With DFT-r2SCAN, we obtain for the Mössbauer hyperfine parameters of 193Ir in CeIr2Sn2 in #129 a mean isomer shift δ with respect to metallic iridium of -0.23 mm/s. With DFT-r2SCAN, we obtain for the Mössbauer hyperfine parameters of 193Ir in Zr4Ir3Pd in #6 a mean isomer shift δ with respect to metallic iridium of 1.96 mm/s. Calculations on the Mössbauer hyperfine parameters of 193Ir in Co3RuIr12 in #123 with DFT-r2SCAN yield a mean isomer shift δ with respect to metallic iridium of 0.42 mm/s. Calculations on the Mössbauer hyperfine parameters of 193Ir in HfIr6Si4 in #187 with DFT-r2SCAN yield a mean isomer shift δ with respect to metallic iridium of -0.50 mm/s.